PdCu (R3̄m, No. 166) by HSE (remark: doubtful: it includes the strain energy of another functional's geometry) => energy relative to the CsCl type structure 41.34 meV/atom
CsI (P6₃/mmc, No. 194) by MS0 => energy relative to the CsCl type structure 37.28 meV/atom
CsBr (P6₃/mmc, No. 194), initial structure: P63/mmc by MS2 (remark: doubtful: it includes the strain energy of another functional's geometry) => energy relative to the CsCl type structure 4.40 meV/atom